A Si atom (bonded to 1 H at 1.47 Å, 2 Si at 2.34 to 2.35 Å and 1 Ge at 2.39 Å; bonded to the added H; 1.5 Å into the Si0.75Ge0.25 from the Si0.75Ge0.25/SiO2 interface at the channel's upper face) at a Si vacancy with added 4 H (charge 0; 3.0 Å into the Si0.75Ge0.25 from the Si0.75Ge0.25/SiO2 interface at the channel's upper face) in a stack of HfO2/SiO2 on Si0.75Ge0.25(001) strained to Si was studied in r2SCAN ΔSCF on HSE06 geometries (remark: atoms' shifts narrowly missed their lab check; one small model of the interface; the alloy is an ordered stand-in; the frozen core made Si's shifts 12% too large in test molecules), where its core-level Si 2p binding-energy shift (relative to the same atom without the defect) equals -0.07 eV. Within HSE06 ΔSCF, a Si atom (bonded to 1 H at 1.51 Å, 1 O at 1.65 Å and 2 Si at 2.39 to 2.42 Å; bonded to the added H; 0.1 Å into the Si from the interface) at an O vacancy with added 2 H (charge 0; at the interface) in a stack of HfO2 on (001) silicon (remark: atoms' shifts narrowly missed their lab check; one small model of the interface; the frozen core made Si's shifts 12% too large in test molecules) is found to have a core-level Si 2p binding-energy shift (relative to the same atom without the defect) of -0.60 eV. Within PBEsol ΔSCF on HSE06 geometries, a Si atom (bonded to 1 H at 1.47 Å, 1 O at 1.66 Å and 2 N at 1.70 to 1.71 Å; 2.1 Å from the defect's centre; 3.5 Å into the amorphous Si2N2O from the interface) at an N vacancy (charge 0; spin moment 1 μB; 2.7 Å into the amorphous Si2N2O from the interface) in a stack of Si2N2O on (001) silicon (remark: atoms' shifts narrowly missed their lab check; one small model of the interface; the mean of any spin-split line; atoms move off their sites; the frozen core made Si's shifts 12% too large in test molecules; includes this model's interface dipole) is found to have a core-level Si 2p binding-energy shift (relative to the mean line inside the Si without the defect) of 2.24 eV. A Pd_Si center in zinc-blende Si0.5Ge0.5 (an ordered alloy, charge +2, atom: Si with 4 Ge at 2.39 to 2.42 Å, 3.9 Å from the defect) was studied in PBEsol ΔSCF on r2SCAN geometries (remark: such values missed their lab check; one k-point can split like atoms by about 0.3 eV; the frozen core may make Si's shifts 10 to 20% too large; less sure, as charge may have moved towards the hole), where its core-level Si 2p binding-energy shift (relative to the perfect crystal) equals 0.37 eV. A Si atom (bonded to 4 N at 1.65 to 1.80 Å; 2.8 Å from the defect's centre; 3.4 Å into the amorphous Si3N4 from the interface) at interstitial O (charge -2; 3.2 Å into the amorphous Si3N4 from the interface) in a stack of SiO2 film on Si3N4 was studied in HSE06 ΔSCF (remark: atoms' shifts narrowly missed their lab check; one small model of the interface; not converged with the cell's size; the frozen core made Si's shifts 12% too large in test molecules), where its core-level Si 2p binding-energy shift (relative to the same atom without the defect) equals -1.74 eV. Within PBEsol ΔSCF on HSE06 geometries, a Si atom (bonded to 4 O at 1.59 to 1.64 Å; bonded to the added O; 1.8 Å into the amorphous SiO2 from the interface) at interstitial O (charge 0; 0.4 Å into the amorphous SiO2 from the interface) in a stack of amorphous Al2O3 film on amorphous SiO2 (remark: atoms' shifts narrowly missed their lab check; one small model of the interface; includes a wider rearrangement of the stack; atoms move off their sites; a lower structure may be missing; the frozen core made Si's shifts 12% too large in test molecules) is found to have a core-level Si 2p binding-energy shift (relative to the mean line inside the amorphous SiO2 without the defect) of -0.41 eV, an initial-state part of the Si 2p shift (relative to the mean line inside the amorphous SiO2 without the defect) of -0.27 eV and a final-state (screening) part of the Si 2p shift (relative to the mean line inside the amorphous SiO2 without the defect) of -0.14 eV. Within HSE06 ΔSCF, a Si atom (bonded to 4 C at 1.86 to 1.95 Å; 2.5 Å from the defect's centre; 0.7 Å into the 4H-SiC from the interface at the Si face (0001) of 4H-SiC) at interstitial H (charge 0; spin moment 1 μB; 1.1 Å into the amorphous SiO2 from the interface at the Si face (0001) of 4H-SiC) in a stack of nitrided SiO2 film on the polar 4H-SiC surfaces (remark: atoms' shifts narrowly missed their lab check; one small model of the interface; the mean of any spin-split line; the frozen core made Si's shifts 12% too large in test molecules) is found to have a core-level Si 2p binding-energy shift (relative to the same atom without the defect) of -0.08 eV. A Si atom (bonded to 4 Si at 2.33 to 2.47 Å; 4.1 Å from the defect's centre; 5.2 Å into the Si from the interface) at interstitial H (charge -1; 7.4 Å into the Si from the interface) in a stack of Si4O5N2 on (001) silicon was studied in HSE06 ΔSCF (remark: atoms' shifts narrowly missed their lab check; one small model of the interface; the frozen core made Si's shifts 12% too large in test molecules), where its core-level Si 2p binding-energy shift (relative to the same atom without the defect) equals -0.73 eV. A Si atom (bonded to 3 Si at 2.34 to 2.40 Å; 3.5 Å from the defect's centre; 7.6 Å into the Si from the interface) at a Si vacancy (charge -2; 7.7 Å into the Si from the interface) in a stack of Si(001)–SiO2 interface subjected to a biaxial compression of 1.5% was studied in PBEsol ΔSCF on HSE06 geometries (remark: atoms' shifts narrowly missed their lab check; one small model of the interface; the frozen core made Si's shifts 12% too large in test molecules), where its core-level Si 2p binding-energy shift (relative to the same atom without the defect) equals -0.90 eV, its initial-state part of the Si 2p shift (relative to the same atom without the defect) equals -0.73 eV and its final-state (screening) part of the Si 2p shift (relative to the same atom without the defect) equals -0.17 eV. Within HSE06 ΔSCF on r2SCAN geometries, a Se_C center in 4H-silicon carbide (P6_3mc, no. 186) (4H polytype, charge 0, on the C site with 4 Si at 1.88 to 1.90 Å, atom: Si with 3 C at 1.86 Å, 1 Se at 2.47 Å and 3 Si at 2.50 to 2.51 Å, 2.5 Å from the defect) (remark: such values missed their lab check; the frozen core may make Si's shifts 10 to 20% too large) is found to have a core-level Si 2p binding-energy shift (relative to the same site in the perfect crystal) of -1.13 eV and a core-level Si 2p binding-energy shift (relative to the mean over Si's sites in the perfect crystal) of -1.15 eV. A Si atom (bonded to 3 Si at 2.33 to 2.35 Å and 1 Ge at 2.38 Å; 3.0 Å from the defect's centre; 0.7 Å into the Si0.5Ge0.5 from the interface) at interstitial H (charge +1; at the interface) in a stack of commensurately grown Si0.5Ge0.5 on the (001) surface of silicon was studied in r2SCAN ΔSCF on HSE06 geometries (remark: atoms' shifts narrowly missed their lab check; one small model of the interface; the frozen core made Si's shifts 12% too large in test molecules), where its core-level Si 2p binding-energy shift (relative to the same atom without the defect) equals 0.32 eV. Within r2SCAN ΔSCF, Si on Al's site next to Zr on Al's site in α-Al2O3 (R-3c) (charge 0, atom: Si with 3 O at 1.72 Å, part of the defect) (remark: such values missed their lab check; the frozen core may make Si's shifts 10 to 20% too large) is found to have a core-level Si 2p binding-energy shift (relative to Si on Al's site at charge +1) of -3.02 eV, an initial-state part of the Si 2p shift (relative to Si on Al's site at charge +1) of -2.76 eV and a final-state (screening) part of the Si 2p shift (relative to Si on Al's site at charge +1) of -0.26 eV.